Crystal, Space group, Functional, Result
tetragonal MgHf4N5 (magnesium hafnium nitride), No. 87, DFT-r2SCAN, density 11.84 g/cm³; decomposition energy ΔEd (compound minus competing phases) 17 meV/atom; E_coh per atom 6.94 eV atom⁻¹; density of states at the Fermi level 0.19 per eV per atom
tetragonal Cu7MgIn8Te16 (copper magnesium indium telluride), No. 82, HSEsol, density 5.89 g/cm³; decomposition energy ΔEd (compound minus competing phases) 39 meV/atom
orthorhombic Cs2AgF4 (cesium silver fluoride), No. 64, DFT-r2SCAN, density 5.02 g/cm³; decomposition energy ΔEd (compound minus competing phases) -8 meV/atom; E_coh per atom 3.43 eV atom⁻¹
Tb4Pt3Zn, Pmm2, DFT-r2SCAN, density 11.91 g/cm³; decomposition energy ΔEd (compound minus competing phases) 2 meV/atom; density of states at the Fermi level 0.57 per eV per atom